Calculated properties

r2SCAN+rVV10 run on Si(100)-(2×1) surface made up of H–Si–Si–OH dimers with all OH groups on one side of the row, band of the antisymmetric deformation of CH3 bonded to N (the higher in wavenumber of 2 such; 3 modes per cell) at the reacting site after the step O-H* + Hf(NEtMe)4 → O-Hf(NEtMe)3* + HNEtMe, cell covering 1.2 square nanometres (remark: not checked against measurements; this method's intensities are noisy on Si and Ge, and weak ones by twofold or more; the product may have lower forms) finished: IR intensity per cell from the dynamic dipole normal to the surface = 5.8 km/mol
DFT-PBEsol run on α-quartz SiO2(10-10) with 7.6 vicinal silanols per nm², band of the O-H stretch of weakly hydrogen-bonded OH bonded to Si (5 modes per cell), cell covering 1.3 square nanometres (remark: not checked against measurements) finished: IR intensity per cell from the dynamic dipole normal to the surface = 32 km/mol